Simulation summary

Compound & Space group & System & Theory & Remark & a$_{iso}$(⁶⁷Zn) [MHz] & ⁶⁷Zn dipolar hyperfine coupling T (A∥ = a$_{iso}$ + 2T) [MHz] \\
\hline
diamond cubic Si & Fd-3m & Zn on Si's site next to interstitial F, charge +1, spin 1, about Cs symmetry, nucleus: Zn with 1 F at 2.09 Å and 3 Si at 2.42 to 2.44 Å, part of the defect, 2.44 Å from the atom with the most spin & DD-PBE0 on HSE06 geometries & the ground state is unsure; not fully relaxed; sensitive to the k-mesh; the isotropic part lacks core polarization & -24.4 & -5.29 \\
InGaZnO$_4$ & No. 10 & lithium–nitrogen complex (Li$_{\mathrm{Zn}}$–N$_{\mathrm{O}}$), Ga and Zn ordered in rows, charge +3, spin 1/2, on the O site with 2 Ga and 2 Zn at a mean 1.99 Å, about C1 symmetry, nucleus: Zn with 4 O at 1.93 to 2.16 Å, 3.01 Å from the atom with the most spin & PBEsol on HSE06 geometries & the isotropic part lacks core polarization & -0.15 & 0.35 \\
ZnO & - & platinum replacing zinc, charge +2, spin 1, about C3v symmetry, nucleus: Zn with 4 O at 1.92 to 2.07 Å, 3.04 Å from the atom with the most spin, mean of 3 alike & PBEsol on HSE06 geometries & the ground state is unsure; the isotropic part lacks core polarization & -2.71 & 0.05 \\